Within PBEsol, tetragonal TiTaRu2 (space group P4/mmm, No. 123) (+0.5% [001] uniaxial strain) is found to have a density of states within about 0.2 eV of the Fermi energy of 0.776 states/eV per atom, a mean carrier speed at the Fermi energy of 3.236 10⁵ m/s, an energy difference ΔE with respect to the unstrained lattice of 0.059 meV atom⁻¹ and a uniaxial stress (tension positive) of 0.732 GPa.

Within RPBE, orthorhombic Zr4CN3 (space group Cmmm, No. 65) (+0.75% isotropic strain within the (001) plane) is found to have a density of states within about 0.2 eV of the Fermi energy of 0.289 states/eV per atom.

Within r2SCAN, L12 TaIr3 (space group Pm-3m, No. 221) is found to have a density of states within about 0.2 eV of the Fermi energy of 0.315 states/eV per atom and a mean carrier speed at the Fermi energy of 6.537 10⁵ m/s.

Within PBE, orthorhombic FePtPdNi (space group Pmmm, No. 47) (-1.2% isotropic strain within the (010) plane) is found to have a density of states within about 0.2 eV of the Fermi energy of 0.849 states/eV per atom, a mean carrier speed at the Fermi energy of 3.228 10⁵ m/s, a degree of spin polarisation around EF of -55.32 %, a largest local spin magnetic moment μ_spin of 3.144 μB, an energy difference ΔE with respect to the unstrained lattice of 3.357 meV atom⁻¹ and a ⟨σ∥⟩ (tension positive) of -3.243 GPa.

Within RPBE+SOC, monoclinic WTi3Si3Ge (space group Pm, No. 6) (+1.2% isotropic strain within the (001) plane) is found to have a density of states within about 0.2 eV of the Fermi energy of 0.571 states/eV per atom.

Within LDA, tetragonal ordered W0.5Mo0.5O3 (space group P4/mmm, No. 123) (pressurized to 5 GPa) (remark: doubtful) is found to have a density of states within about 0.2 eV of the Fermi energy of 0.088 states/eV per atom.

Within r2SCAN, TlIn2 (space group P6/mmm) is found to have a density of states within about 0.2 eV of the Fermi energy of 0.479 states/eV per atom and a mean carrier speed at the Fermi energy of 10.55 10⁵ m/s.

monoclinic ordered Hf0.25Ti0.75Si (space group Pm, No. 6) (+2% biaxial strain parallel to (001), zero out-of-plane strain) was studied in PBEsol, where its density of states within about 0.2 eV of the Fermi energy equals 0.305 states/eV per atom, its energy difference ΔE with respect to the unstrained lattice equals 12.63 meV atom⁻¹ and its ⟨σ∥⟩ (tension positive) equals 6.968 GPa.

Within LDA, tetragonal Pb2NbSnO6 (space group P4mm, No. 99) is found to have a density of states within about 0.2 eV of the Fermi energy of 0.166 states/eV per atom.

Within rev-vdW-DF2, hexagonal Cd2AsI (space group P-6m2, No. 187) is found to have a density of states within about 0.2 eV of the Fermi energy of 0.242 states/eV per atom and a mean carrier speed at the Fermi energy of 4.836 10⁵ m/s.

hexagonal tungsten diboride (WB2) (space group P6/mmm, No. 191) (at the lattice parameters of MgB2) was studied in BLYP, where its density of states within about 0.2 eV of the Fermi energy equals 0.576 states/eV per atom.

cubic Cs2PdAgF6 (space group Fm-3m, No. 225) was studied in PBEsol, where its density of states within about 0.2 eV of the Fermi energy equals 0.385 states/eV per atom.

tetragonal Mn2Co2N (space group P4/mmm, No. 123) (+2% biaxial strain parallel to (110), zero out-of-plane strain) was studied in AM05, where its density of states within about 0.2 eV of the Fermi energy equals 1.184 states/eV per atom, its degree of spin polarisation around EF equals -27.84 % and its largest local spin magnetic moment μ_spin equals 2.110 μB.

cubic ordered Sn0.5Ge0.5 (space group F-43m, No. 216) (-1.5% isotropic strain within the (001) plane) was studied in RPBE, where its density of states within about 0.2 eV of the Fermi energy equals 0.057 states/eV per atom, its energy difference ΔE with respect to the unstrained lattice equals 3.169 meV atom⁻¹ and its ⟨σ∥⟩ (tension positive) equals -1.132 GPa.

KScRu2O6 (space group Amm2) was studied in r2SCAN, where its density of states within about 0.2 eV of the Fermi energy equals 0.347 states/eV per atom, its degree of spin polarisation around EF equals -59.91 % and its largest local spin magnetic moment μ_spin equals 1.423 μB.

Ga3AlAs2Bi2 (space group Pm) (+2% biaxial strain in the (001) plane) was studied in PBEsol, where its density of states within about 0.2 eV of the Fermi energy equals 0.094 states/eV per atom.

Within LDA, hexagonal WReSe4 (space group P-6m2, No. 187) is found to have a density of states within about 0.2 eV of the Fermi energy of 0.580 states/eV per atom, a largest local spin magnetic moment μ_spin of 0.001 μB and a degree of spin polarisation around EF of 1.78 %.

Within PBE, rhombohedral HfTa2Nb2C5 (space group R-3m, No. 166) (-1.5% isotropic strain within the (0001) plane) is found to have a density of states within about 0.2 eV of the Fermi energy of 0.288 states/eV per atom, an energy difference ΔE with respect to the unstrained lattice of 10.18 meV atom⁻¹ and a ⟨σ∥⟩ (tension positive) of -9.302 GPa.

CoCu2 (space group I4/mmm) (+2% biaxial strain in the (110) plane) was studied in vdW-DF-cx, where its density of states within about 0.2 eV of the Fermi energy equals 0.821 states/eV per atom, its mean carrier speed at the Fermi energy equals 3.512 10⁵ m/s, its degree of spin polarisation around EF equals -61.01 %, its largest local spin magnetic moment μ_spin equals 1.548 μB, its energy difference ΔE with respect to the unstrained lattice equals 3.357 meV atom⁻¹ and its ⟨σ∥⟩ (tension positive) equals 2.324 GPa.

Within PBE, tetragonal Ba2SbI (space group P4/mmm, No. 123) (+0.8% isotropic strain within the (001) plane) is found to have a density of states within about 0.2 eV of the Fermi energy of 0.151 states/eV per atom, an energy difference ΔE with respect to the unstrained lattice of 0.968 meV atom⁻¹ and a ⟨σ∥⟩ (tension positive) of 0.447 GPa.

Within PBEsol, trigonal NbVN2 (space group P3m1, No. 156) is found to have a density of states within about 0.2 eV of the Fermi energy of 0.531 states/eV per atom and a mean carrier speed at the Fermi energy of 2.686 10⁵ m/s.

monoclinic Pt3PdGe2Si2 (space group Pm, No. 6) (-0.8% [100] uniaxial strain) was studied in PBEsol, where its density of states within about 0.2 eV of the Fermi energy equals 0.245 states/eV per atom, its energy difference ΔE with respect to the unstrained lattice equals 0.494 meV atom⁻¹ and its uniaxial stress (tension positive) equals -1.326 GPa.

orthorhombic ordered Hf0.25Zr0.5Ti0.25N (space group Pmm2, No. 25) (+2% isotropic strain within the (001) plane) was studied in SCAN, where its density of states within about 0.2 eV of the Fermi energy equals 0.304 states/eV per atom.

orthorhombic InAlNSb (space group Pmm2, No. 25) was studied in revPBE, where its density of states within about 0.2 eV of the Fermi energy equals 0.300 states/eV per atom.